Relaxed structures from a DFT study of a Si vacancy near the interface of SiO2 on relaxed Si0.5Ge0.5(001)

They can include metastable forms and reference structures, such as a clean host or a free molecule. Learned potentials proposed many of the starting structures, and made any amorphous part.

A periodic cell (Ge47H4O72Si88, charge -4), relaxed in r2SCAN:
211
Lattice="11.1006 0 0 0 11.1006 0 0.0499 0.6202 30.3851" pbc="T T T"
O 3.146 0.116 0.097
O 10.421 5.441 0.082
O 0.488 0.157 0.468
Ge 6.503 1.166 0.559
Ge 1.662 7.336 0.585
O 4.944 9.31 0.564
Si 4.704 4.792 0.731
Si 6.604 6.334 0.748
Si 1.874 1.06 0.791
Si 9.617 4.279 0.922
Si 10.249 10.366 0.864
Si 5.73 8.381 1.699
Si 8.331 0.218 1.944
Si 2.849 5.728 1.906
Ge 0.153 2.798 1.964
Ge 5.467 2.898 1.997
Ge 0.157 8.588 2.089
Si 8.203 5.562 2.296
Ge 3.657 1.454 2.971
Si 6.983 9.803 3.2
Si 1.403 4.37 3.293
Ge 4.194 7.204 3.258
Ge 9.666 7.157 3.325
Si 1.589 10.048 3.322
Ge 9.656 1.608 3.413
Si 6.872 4.148 3.527
Ge 5.369 0.12 4.432
Si 2.72 2.948 4.648
Ge 5.465 5.667 4.733
Ge 11.07 5.711 4.696
Si 8.291 8.529 4.717
Si 2.762 8.553 4.705
Ge 11.069 11.165 4.717
Si 8.301 2.915 4.873
Ge 6.844 1.43 6.034
Ge 1.356 1.561 6.077
Si 4.046 4.286 6.095
Si 9.681 4.342 6.141
Ge 1.418 7.099 6.085
Ge 6.937 7.085 6.091
Si 4.137 9.886 6.055
Si 9.634 9.873 6.128
Si 2.754 11.238 7.443
Ge 5.516 2.936 7.451
Ge 11.076 2.961 7.512
Si 2.713 5.645 7.483
Si 8.302 5.69 7.498
Ge 5.526 8.533 7.469
Ge 11.085 8.517 7.487
Si 8.233 11.203 7.476
Ge 4.087 7.086 8.843
Ge 4.096 1.54 8.875
Ge 9.612 1.528 8.856
Si 1.388 4.309 8.903
Si 6.946 4.299 8.86
Ge 9.657 7.098 8.895
Si 1.413 9.883 8.874
Si 6.924 9.866 8.897
Ge 5.513 5.668 10.23
Si 2.758 2.973 10.267
Si 8.303 2.957 10.252
Ge 11.066 5.659 10.281
Si 2.758 8.507 10.253
Si 8.283 8.517 10.262
Ge 5.537 11.24 10.28
Ge 11.086 11.238 10.257
Ge 6.929 7.083 11.644
Si 4.119 9.866 11.634
Si 9.653 9.868 11.624
Ge 1.417 1.563 11.661
Ge 6.964 1.573 11.686
Si 4.108 4.326 11.653
Si 9.644 4.295 11.664
Ge 1.406 7.069 11.658
Si 8.277 5.655 13.003
Ge 11.036 8.481 12.977
Si 2.795 11.24 12.98
Si 8.337 11.232 13.028
Ge 11.116 3.002 13.081
Ge 5.571 3.063 13.057
Si 2.746 5.627 13.06
Ge 5.514 8.512 13.058
Si 1.366 9.875 14.253
Ge 4.206 1.572 14.406
Ge 9.665 6.996 14.404
Si 7 9.854 14.407
Ge 9.682 1.567 14.45
Si 6.923 4.453 14.521
Ge 4.046 7.082 14.453
Si 1.446 4.302 14.553
Si 2.6 8.523 15.713
Si 8.298 3.027 15.785
Si 8.369 8.478 15.758
Ge 0.077 11.217 15.76
Ge 5.713 11.266 15.806
Si 2.808 2.879 15.901
Ge 0.046 5.745 15.93
Ge 5.498 5.836 15.952
Ge 3.74 10.259 16.847
Si 10.19 9.403 16.936
Si 2.003 0.85 16.972
Si 0.822 7.745 17.085
Si 7.139 1.554 17.154
Si 4.218 4.253 17.223
Si 6.938 7.332 17.244
Ge 9.817 4.15 17.277
H 10.797 3.1 17.831
O 8.381 0.974 18.131
O 7.634 6.237 18.235
O 6.381 8.469 18.334
H 3.91 9.858 18.314
Si 5.489 2.637 18.369
O 3.296 5.059 18.402
O 9.802 9.845 18.499
O 1.821 0.744 18.654
O 4.335 1.542 18.818
O 1.051 7.625 18.756
Si 8.801 5.447 19.013
Si 8.933 11.01 19.199
Si 2.907 1.532 19.557
Si 2.378 4.564 19.631
O 0.883 5.153 19.568
O 9.833 6.569 19.616
O 2.25 2.984 19.707
O 6.102 3.119 19.814
Si 0.33 6.652 19.822
Si 6.579 9.099 19.802
O 7.623 10.326 19.887
O 9.882 0.652 20.319
O 8.103 4.751 20.323
O 5.143 9.627 20.385
Si 6.662 4.221 20.823
O 5.572 5.418 20.921
O 7.095 7.968 20.873
O 3.197 0.986 21.047
O 2.977 5.007 21.069
O 3.882 7.43 21.112
O 0.652 7.084 21.355
Si 4.192 5.912 21.575
Si 4.344 8.9 21.594
Si 10.448 11.388 21.792
O 9.985 9.861 22.023
O 3.056 9.723 22.093
O 0.947 11.419 22.076
O 6.828 3.506 22.258
Si 2.55 11.261 22.256
Si 6.878 7.943 22.476
O 5.445 8.665 22.79
O 9.766 1.251 22.89
Si 0.545 6.859 22.944
O 6.938 6.436 23.04
O 4.226 5.805 23.193
O 8.028 8.716 23.265
O 11.054 5.42 23.378
Si 9.573 9.097 23.372
O 10.611 7.906 23.588
O 3.098 0.665 23.694
O 1.98 7.055 23.652
Si 6.511 3.084 23.773
O 5.085 2.354 23.909
O 7.583 1.961 24.22
Si 9.194 1.959 24.22
O 9.673 3.476 24.182
Si 3.225 6.317 24.366
Si 10.108 4.949 24.608
Si 7.203 5.929 24.562
O 6.599 4.427 24.691
O 9.632 10.024 24.653
Si 4.048 1.447 24.756
O 8.8 5.886 24.78
O 2.75 5.042 25.221
O 3.96 7.388 25.317
O 9.684 1.277 25.6
O 3.11 2.469 25.573
O 6.542 7.002 25.581
O 4.815 11.584 25.823
Si 10.153 10.859 25.898
O 10.901 4.927 26
O 0.665 10.811 25.964
Si 3.169 3.91 26.296
Si 5.212 7.593 26.33
O 5.287 9.162 26.726
O 4.622 4.225 26.913
O 2.944 10.366 27.108
Si 4.545 10.573 27.099
O 9.533 10.216 27.239
Si 1.487 10.968 27.365
O 2.169 3.888 27.528
Si 10.668 5.017 27.607
O 5.011 6.713 27.663
O 1.381 1.41 27.784
O 9.141 5.493 27.865
Si 5.19 5.155 28.12
O 6.733 4.697 28.228
O 0.576 6.154 28.174
O 10.929 3.562 28.306
Si 1.31 2.88 28.456
O 0.753 10.041 28.453
Si 10.266 9.722 28.612
O 4.965 11.129 28.558
O 10.168 8.145 28.883
Si 7.996 5.344 29.011
O 4.424 4.987 29.519
Si 0.159 7.06 29.482
H 7.109 2.306 29.615
O 7.444 6.751 29.636
O 9.616 10.572 29.796
O 1.897 2.833 29.932
O 8.579 4.351 30.155
Si 4.742 11.375 30.22
H 2.71 8.929 30.352

A periodic cell (Ge47H4O72Si88, charge -3, net moment 1 μB), relaxed in r2SCAN:
211
Lattice="11.1006 0 0 0 11.1006 0 0.0499 0.6202 30.3851" pbc="T T T"
O 3.123 0.116 0.135
O 10.443 5.429 0.081
O 0.443 0.152 0.445
Ge 6.493 1.166 0.556
Ge 1.663 7.334 0.57
O 4.936 9.314 0.577
Si 4.713 4.793 0.73
Si 6.621 6.33 0.748
Si 1.825 1.044 0.782
Si 9.638 4.265 0.906
Si 10.219 10.346 0.85
Si 5.732 8.383 1.699
Si 8.32 0.215 1.938
Si 2.855 5.732 1.898
Ge 0.174 2.782 1.981
Ge 5.494 2.909 1.999
Ge 0.155 8.583 2.076
Si 8.231 5.553 2.291
Ge 3.713 1.475 2.997
Si 6.985 9.806 3.203
Si 1.427 4.365 3.294
Ge 4.197 7.206 3.254
Ge 9.679 7.155 3.32
Si 1.588 10.055 3.292
Ge 9.659 1.595 3.409
Si 6.892 4.157 3.529
Ge 5.383 0.126 4.445
Si 2.754 2.958 4.662
Ge 5.478 5.677 4.729
Ge 11.083 5.709 4.688
Si 8.305 8.531 4.712
Si 2.77 8.569 4.686
Ge 11.083 11.164 4.708
Si 8.318 2.917 4.87
Ge 6.859 1.436 6.037
Ge 1.373 1.563 6.067
Si 4.068 4.302 6.105
Si 9.699 4.343 6.138
Ge 1.434 7.104 6.071
Ge 6.951 7.089 6.086
Si 4.144 9.889 6.052
Si 9.652 9.874 6.122
Si 2.763 11.242 7.442
Ge 5.53 2.94 7.454
Ge 11.098 2.962 7.506
Si 2.728 5.663 7.488
Si 8.314 5.692 7.494
Ge 5.54 8.535 7.464
Ge 11.097 8.512 7.48
Si 8.254 11.199 7.479
Ge 4.105 7.099 8.843
Ge 4.106 1.544 8.871
Ge 9.637 1.534 8.852
Si 1.398 4.316 8.902
Si 6.955 4.304 8.862
Ge 9.669 7.1 8.889
Si 1.418 9.882 8.867
Si 6.935 9.868 8.897
Ge 5.524 5.677 10.233
Si 2.769 2.971 10.267
Si 8.318 2.957 10.253
Ge 11.072 5.662 10.279
Si 2.768 8.509 10.256
Si 8.292 8.515 10.261
Ge 5.541 11.244 10.278
Ge 11.093 11.24 10.256
Ge 6.935 7.089 11.649
Si 4.13 9.87 11.642
Si 9.659 9.87 11.622
Ge 1.423 1.568 11.667
Ge 6.974 1.574 11.681
Si 4.118 4.331 11.651
Si 9.658 4.297 11.668
Ge 1.411 7.07 11.654
Si 8.286 5.659 13.009
Ge 11.045 8.482 12.976
Si 2.808 11.246 13.002
Si 8.344 11.234 13.032
Ge 11.117 2.999 13.087
Ge 5.579 3.058 13.051
Si 2.751 5.634 13.062
Ge 5.517 8.509 13.062
Si 1.368 9.875 14.262
Ge 4.222 1.579 14.409
Ge 9.677 7 14.4
Si 7.005 9.85 14.405
Ge 9.686 1.567 14.454
Si 6.923 4.45 14.514
Ge 4.05 7.084 14.454
Si 1.442 4.308 14.553
Si 2.603 8.519 15.72
Si 8.303 3.028 15.788
Si 8.37 8.474 15.759
Ge 0.072 11.215 15.766
Ge 5.708 11.256 15.806
Si 2.805 2.874 15.897
Ge 0.045 5.747 15.94
Ge 5.498 5.84 15.954
Si 10.184 9.404 16.946
Ge 3.738 10.256 16.852
Si 1.999 0.847 16.974
Si 0.821 7.748 17.095
Si 7.134 1.56 17.155
Si 4.212 4.257 17.227
Ge 9.812 4.156 17.29
Si 6.941 7.329 17.252
H 10.797 3.1 17.816
O 8.366 0.952 18.114
O 7.635 6.228 18.233
O 6.378 8.468 18.329
H 3.917 9.864 18.317
Si 5.486 2.639 18.384
O 3.289 5.059 18.395
O 9.792 9.841 18.504
O 1.821 0.741 18.651
O 4.33 1.544 18.815
O 1.047 7.633 18.76
Si 8.799 5.451 19.03
Si 8.92 11.004 19.204
Si 2.901 1.533 19.561
Si 2.372 4.566 19.631
O 0.881 5.161 19.559
O 9.831 6.576 19.617
O 2.24 2.986 19.685
O 6.104 3.129 19.815
Si 0.329 6.658 19.831
Si 6.566 9.094 19.804
O 7.606 10.325 19.882
O 9.866 0.657 20.314
O 8.098 4.756 20.334
O 5.126 9.619 20.375
Si 6.655 4.227 20.838
O 5.563 5.421 20.922
O 7.084 7.963 20.87
O 3.191 0.996 21.05
O 2.975 5 21.065
O 3.866 7.428 21.113
O 0.656 7.087 21.358
Si 4.182 5.912 21.582
Si 4.33 8.899 21.593
Si 10.437 11.391 21.789
O 9.979 9.862 22.012
O 3.044 9.729 22.085
O 0.938 11.428 22.064
O 6.814 3.504 22.265
Si 2.539 11.266 22.258
Si 6.868 7.942 22.476
O 5.434 8.666 22.784
O 9.75 1.25 22.885
O 6.928 6.437 23.042
Si 0.542 6.864 22.951
O 4.213 5.804 23.198
O 8.019 8.72 23.255
O 11.05 5.423 23.372
Si 9.565 9.101 23.364
O 10.603 7.911 23.583
O 3.085 0.666 23.696
O 1.975 7.062 23.66
Si 6.502 3.082 23.784
O 5.077 2.35 23.918
O 7.576 1.962 24.226
Si 9.187 1.959 24.219
O 9.668 3.475 24.169
Si 3.219 6.323 24.376
Si 10.102 4.946 24.599
Si 7.198 5.93 24.565
O 9.622 10.032 24.642
O 6.591 4.429 24.695
Si 4.034 1.447 24.763
O 8.795 5.884 24.777
O 2.745 5.052 25.235
O 3.962 7.394 25.32
O 9.682 1.279 25.598
O 3.096 2.475 25.571
O 6.542 7.006 25.586
O 4.789 11.582 25.836
Si 10.142 10.857 25.893
O 10.898 4.918 25.991
O 0.654 10.802 25.965
Si 3.164 3.911 26.301
Si 5.212 7.596 26.337
O 5.283 9.164 26.744
O 4.62 4.219 26.917
O 2.927 10.341 27.118
Si 4.525 10.568 27.108
O 9.518 10.207 27.23
Si 1.474 10.956 27.366
O 2.17 3.885 27.538
Si 10.667 5.007 27.595
O 5.012 6.709 27.666
O 1.387 1.4 27.783
O 9.143 5.489 27.862
Si 5.191 5.151 28.119
O 6.733 4.692 28.232
O 0.58 6.141 28.164
O 10.922 3.551 28.296
Si 1.302 2.871 28.449
O 0.73 10.042 28.46
Si 10.245 9.707 28.602
O 4.928 11.133 28.573
O 10.164 8.127 28.871
Si 8 5.339 29.006
O 4.431 4.983 29.525
Si 0.163 7.051 29.465
H 7.103 2.301 29.612
O 7.453 6.746 29.638
O 9.579 10.537 29.794
O 1.87 2.824 29.935
O 8.587 4.347 30.154
Si 4.718 11.378 30.232
H 2.713 8.932 30.35

A periodic cell (Ge47H4O72Si88, charge -2), relaxed in r2SCAN:
211
Lattice="11.1006 0 0 0 11.1006 0 0.0499 0.6202 30.3851" pbc="T T T"
O 10.547 5.319 0.035
O 10.826 0.679 0.387
O 3.312 0.043 0.456
Ge 1.717 7.316 0.526
Ge 6.562 1.125 0.594
O 5.114 9.222 0.568
Si 9.728 4.073 0.737
Si 4.755 4.792 0.721
Si 6.72 6.268 0.741
Si 9.921 10.493 0.746
Ge 0.366 2.285 1.347
Si 5.83 8.288 1.732
Si 2.465 0.59 1.822
Ge 0.099 8.67 1.843
Si 2.877 5.691 1.88
Ge 5.629 2.937 1.958
Si 8.214 0.165 2.091
Si 8.397 5.449 2.197
Si 1.425 4.159 3.053
Ge 4.254 7.139 3.219
Ge 9.785 7.128 3.23
Ge 4.109 1.571 3.282
Ge 9.762 1.615 3.279
Si 6.993 9.701 3.287
Si 1.525 9.958 3.254
Si 7.016 4.156 3.518
Ge 0.1 5.607 4.535
Si 2.783 3 4.65
Si 2.866 8.538 4.623
Ge 5.548 11.153 4.605
Ge 11.107 0.101 4.662
Ge 5.561 5.652 4.703
Si 8.409 8.45 4.697
Si 8.435 2.871 4.821
Ge 1.444 1.539 6.035
Ge 1.485 7.056 5.976
Ge 7.002 1.434 6.071
Si 4.14 4.302 6.089
Si 9.78 4.336 6.073
Ge 7.026 7.051 6.077
Si 9.748 9.829 6.085
Si 4.172 9.858 6.076
Ge 5.592 2.917 7.436
Ge 0.072 8.458 7.438
Ge 5.604 8.502 7.45
Si 2.801 11.222 7.446
Ge 0.068 2.955 7.461
Si 2.799 5.674 7.454
Si 8.386 5.651 7.471
Si 8.373 11.165 7.477
Ge 9.733 1.522 8.836
Si 7.012 4.28 8.845
Ge 4.17 7.084 8.835
Ge 4.164 1.526 8.852
Si 1.458 4.312 8.864
Ge 9.729 7.075 8.86
Si 1.461 9.846 8.851
Si 7.004 9.848 8.87
Si 8.381 2.928 10.236
Si 2.821 2.957 10.244
Ge 5.582 5.659 10.223
Si 2.822 8.488 10.249
Si 8.349 8.49 10.242
Ge 0.026 5.642 10.255
Ge 0.05 11.215 10.253
Ge 5.598 11.226 10.257
Si 4.168 4.317 11.636
Si 9.717 4.28 11.65
Ge 1.451 7.052 11.641
Ge 6.98 7.083 11.639
Si 4.189 9.854 11.632
Si 9.702 9.852 11.614
Ge 1.471 1.562 11.659
Ge 7.026 1.554 11.665
Ge 5.618 3.028 13.035
Si 8.338 5.653 13.001
Ge 11.084 8.462 12.978
Si 2.86 11.235 13.008
Si 8.385 11.214 13.041
Ge 0.046 2.974 13.082
Si 2.79 5.623 13.061
Ge 5.558 8.488 13.062
Si 1.404 9.865 14.264
Ge 4.27 1.559 14.403
Ge 9.709 6.992 14.409
Si 7.036 9.829 14.413
Ge 9.722 1.554 14.459
Si 1.453 4.299 14.543
Si 6.959 4.439 14.482
Ge 4.087 7.073 14.452
Si 2.634 8.501 15.727
Si 8.33 3.023 15.78
Si 8.383 8.449 15.79
Ge 0.099 11.2 15.778
Ge 5.728 11.236 15.817
Si 2.822 2.839 15.867
Ge 5.543 5.832 15.945
Ge 0.059 5.729 15.962
Ge 3.762 10.234 16.868
Si 2.026 0.831 16.992
Si 10.195 9.4 16.966
Si 0.839 7.744 17.103
Si 7.153 1.572 17.159
Si 4.23 4.236 17.18
Ge 9.816 4.138 17.319
Si 6.952 7.314 17.314
H 10.802 3.064 17.801
O 8.411 0.964 18.067
O 3.31 5.095 18.293
O 7.631 6.174 18.252
H 3.953 9.841 18.328
Si 5.486 2.636 18.394
O 6.394 8.427 18.411
O 9.791 9.847 18.513
O 1.858 0.748 18.663
O 1.054 7.64 18.762
O 4.379 1.508 18.863
Si 8.795 5.42 19.078
Si 8.919 11.025 19.197
O 0.898 5.144 19.437
Si 2.409 4.606 19.546
Si 2.929 1.549 19.582
O 2.322 3.026 19.596
O 9.843 6.554 19.607
O 6.062 3.255 19.779
Si 0.344 6.622 19.804
O 7.562 10.402 19.827
Si 6.556 9.143 19.859
O 9.838 0.67 20.322
O 8.086 4.767 20.399
O 5.104 9.669 20.39
Si 6.598 4.309 20.858
O 5.567 5.555 20.927
O 2.998 5.085 20.96
O 7.129 8.128 21.002
O 3.135 1.079 21.101
O 3.856 7.521 21.203
O 0.711 6.962 21.333
Si 4.161 5.988 21.59
Si 4.31 9.003 21.648
Si 10.368 11.394 21.815
O 9.986 9.836 21.997
O 2.993 9.811 22.091
O 0.863 11.511 22.094
O 6.613 3.558 22.272
Si 2.462 11.336 22.299
Si 6.869 8.145 22.609
O 5.418 8.861 22.847
O 9.573 1.189 22.894
Si 0.441 6.697 22.903
O 6.875 6.621 23.123
O 4.107 5.784 23.191
O 10.928 5.241 23.256
O 10.368 7.675 23.378
O 8.008 8.941 23.427
Si 9.618 9.075 23.372
O 1.81 6.937 23.725
O 2.973 0.703 23.753
Si 6.316 3.161 23.807
O 4.911 2.411 24.02
Si 9.01 1.879 24.247
O 7.419 2.062 24.198
O 9.691 3.313 24.374
Si 3.126 6.273 24.4
Si 10.035 4.859 24.566
Si 7.108 5.983 24.602
O 10.17 9.867 24.633
O 6.396 4.528 24.678
O 8.695 5.753 24.74
Si 3.895 1.463 24.859
O 2.742 5.008 25.304
O 3.89 7.393 25.275
O 9.287 1 25.561
O 2.933 2.436 25.709
O 6.486 7.053 25.66
O 10.915 5.066 25.888
Si 10.146 10.795 25.939
O 4.655 11.568 25.902
O 0.559 11.236 26.26
Si 3.097 3.883 26.413
Si 5.094 7.592 26.354
O 5.093 9.148 26.816
O 4.602 4.104 26.955
O 9.512 9.982 27.179
Si 4.393 10.579 27.197
O 2.79 10.443 27.32
Si 10.656 5.106 27.487
O 4.857 6.648 27.638
O 2.176 3.972 27.7
Si 1.393 11.174 27.657
O 9.145 5.632 27.761
O 10.839 3.624 28.134
O 6.751 4.769 28.095
Si 5.177 5.111 28.085
O 0.59 6.21 28.08
O 1.516 1.543 28.258
O 4.897 11.134 28.645
Si 1.204 3.084 28.666
Si 10.141 9.674 28.652
O 0.583 10.194 28.651
Si 8.006 5.406 28.89
O 10.179 8.111 28.995
O 4.523 4.915 29.541
Si 0.208 7.012 29.452
O 7.449 6.782 29.586
H 7.283 2.219 29.692
O 9.297 10.484 29.75
O 8.57 4.372 30.002
O 1.457 3.402 30.195
H 2.783 8.894 30.294
Si 4.85 11.311 30.304

A periodic cell (Ge47H4O72Si88, charge +1, net moment 1 μB), relaxed in r2SCAN:
211
Lattice="11.1006 0 0 0 11.1006 0 0.0499 0.6202 30.3851" pbc="T T T"
O 10.445 5.473 0.151
O 0.523 0.142 0.474
Ge 6.561 1.15 0.511
Ge 1.721 7.309 0.556
O 4.962 9.322 0.551
Si 4.668 4.723 0.732
Si 6.549 6.33 0.746
Si 10.233 10.324 0.834
Si 9.496 4.405 0.935
Si 5.714 8.364 1.693
Si 8.335 0.181 1.93
Si 2.86 5.707 1.924
Ge 5.407 2.779 1.976
Ge 10.99 2.973 2.064
Ge 0.265 8.623 2.062
Si 8.142 5.646 2.33
Si 7.022 9.751 3.203
Ge 3.814 1.263 3.323
Si 1.453 4.318 3.294
Ge 4.213 7.181 3.267
Ge 9.608 1.56 3.443
Ge 9.754 7.158 3.37
Si 6.843 4.118 3.529
Si 1.662 10.099 3.467
Ge 5.534 11.138 4.606
Si 2.744 2.916 4.718
Ge 0.032 5.672 4.716
Si 8.355 8.517 4.733
Ge 11.103 0.134 4.768
Ge 5.485 5.66 4.753
Si 2.878 8.554 4.752
Si 8.296 2.921 4.891
Ge 6.911 1.45 6.127
Si 4.089 4.286 6.126
Ge 1.448 7.119 6.089
Ge 6.989 7.063 6.095
Si 9.693 9.856 6.145
Ge 1.39 1.572 6.161
Si 9.713 4.327 6.15
Si 4.216 9.854 6.155
Ge 5.534 2.934 7.499
Si 2.755 5.668 7.499
Si 8.34 5.678 7.512
Ge 0.025 8.507 7.514
Ge 5.6 8.49 7.524
Si 2.799 11.227 7.49
Si 8.32 11.198 7.518
Ge 11.102 2.971 7.554
Ge 4.13 1.533 8.91
Ge 9.681 1.526 8.898
Si 1.412 4.334 8.917
Si 6.976 4.296 8.882
Ge 4.147 7.069 8.873
Ge 9.694 7.088 8.904
Si 1.448 9.87 8.897
Si 6.987 9.856 8.918
Si 8.342 2.944 10.274
Si 2.789 2.971 10.278
Ge 5.556 5.663 10.266
Ge 11.096 5.666 10.301
Si 2.799 8.487 10.275
Si 8.33 8.505 10.284
Ge 0.029 11.228 10.291
Ge 5.578 11.237 10.295
Si 9.69 9.858 11.646
Ge 1.444 1.579 11.688
Ge 7.001 1.567 11.698
Si 4.146 4.321 11.666
Si 9.689 4.29 11.678
Ge 1.432 7.064 11.672
Ge 6.959 7.094 11.665
Si 4.171 9.852 11.651
Si 8.318 5.664 13.019
Ge 11.072 8.472 13.003
Si 2.844 11.242 13.017
Ge 0.026 2.988 13.104
Ge 5.597 3.035 13.061
Si 2.775 5.632 13.077
Ge 5.541 8.495 13.081
Si 8.372 11.226 13.056
Si 1.395 9.873 14.275
Ge 4.257 1.558 14.414
Ge 9.7 6.992 14.42
Si 7.028 9.835 14.418
Ge 9.71 1.559 14.469
Si 6.945 4.449 14.497
Ge 4.077 7.077 14.463
Si 1.446 4.306 14.553
Si 2.634 8.51 15.727
Si 8.329 3.035 15.778
Si 8.381 8.458 15.784
Ge 0.088 11.206 15.78
Ge 5.72 11.236 15.818
Si 2.811 2.84 15.867
Ge 0.061 5.735 15.961
Ge 5.533 5.841 15.951
Ge 3.759 10.237 16.873
Si 2.017 0.831 16.984
Si 10.197 9.397 16.961
Si 7.157 1.571 17.144
Si 0.848 7.748 17.1
Si 4.226 4.237 17.172
Ge 9.831 4.138 17.304
Si 6.953 7.324 17.302
H 10.817 3.062 17.78
O 8.42 0.957 18.037
O 7.644 6.178 18.219
O 3.3 5.082 18.284
H 3.951 9.844 18.332
Si 5.49 2.632 18.371
O 6.404 8.44 18.395
O 9.796 9.84 18.505
O 1.849 0.741 18.65
O 4.372 1.512 18.827
O 1.079 7.639 18.753
Si 8.82 5.438 19.037
Si 8.928 11.028 19.175
O 0.896 5.141 19.439
Si 2.402 4.59 19.538
Si 2.93 1.542 19.557
O 2.308 3.011 19.599
O 9.856 6.579 19.572
O 6.084 3.236 19.754
Si 0.354 6.626 19.788
Si 6.577 9.153 19.841
O 7.577 10.415 19.82
O 9.858 0.673 20.294
O 8.124 4.767 20.352
O 5.13 9.679 20.385
Si 6.635 4.317 20.793
O 3.016 5.065 20.947
O 5.602 5.561 20.853
O 7.156 8.126 20.975
O 3.16 1.048 21.067
O 3.869 7.511 21.125
O 0.706 6.956 21.327
Si 4.195 5.985 21.511
Si 4.327 8.977 21.611
Si 10.392 11.381 21.774
O 9.991 9.828 21.974
O 3.005 9.772 22.07
O 0.883 11.481 22.071
O 6.679 3.593 22.222
Si 2.48 11.297 22.244
Si 6.888 8.12 22.575
O 5.421 8.797 22.826
O 9.616 1.179 22.872
Si 0.475 6.711 22.898
O 4.185 5.807 23.123
O 6.931 6.591 23.089
O 11 5.257 23.328
Si 9.624 9.069 23.342
O 10.416 7.691 23.404
O 8.02 8.917 23.416
O 3.004 0.67 23.704
Si 6.355 3.161 23.726
O 1.864 6.949 23.693
O 4.917 2.455 23.912
O 7.413 2.018 24.123
Si 9.008 1.891 24.178
O 9.661 3.336 24.321
Si 3.176 6.242 24.31
Si 10.052 4.857 24.577
Si 7.155 5.952 24.559
O 10.157 9.884 24.614
Si 3.99 1.424 24.733
O 6.46 4.49 24.655
O 8.742 5.779 24.768
O 2.78 4.907 25.136
O 3.903 7.291 25.296
O 9.298 1.066 25.539
O 6.523 6.981 25.647
O 3.061 2.324 25.718
O 4.844 11.534 25.717
Si 10.139 10.854 25.866
O 10.867 4.967 25.976
O 0.581 11.326 26.162
Si 3.173 3.837 26.256
Si 5.142 7.529 26.309
O 5.185 9.102 26.687
O 4.585 4.146 26.952
Si 4.574 10.562 26.997
O 2.946 10.523 27.127
O 9.57 10.082 27.17
Si 1.488 11.032 27.437
O 2.125 3.892 27.481
Si 10.582 5.085 27.548
O 4.907 6.676 27.666
O 9.08 5.571 27.861
Si 5.125 5.132 28.118
O 0.549 6.123 28.199
O 10.837 3.603 28.274
O 6.676 4.712 28.255
O 1.486 1.363 28.381
O 0.77 10.001 28.432
Si 1.236 3.096 28.496
O 5.094 11.081 28.454
Si 10.265 9.672 28.566
O 10.17 8.125 28.934
Si 7.928 5.402 28.991
O 4.364 4.942 29.533
Si 0.167 7.045 29.498
H 7.179 2.37 29.615
O 7.386 6.801 29.645
O 9.655 10.584 29.741
O 1.79 2.981 30.026
Si 4.915 11.319 30.079
Si 1.863 1.347 30.15
O 8.527 4.431 30.155
O 3.307 0.705 30.272
H 2.805 8.86 30.315
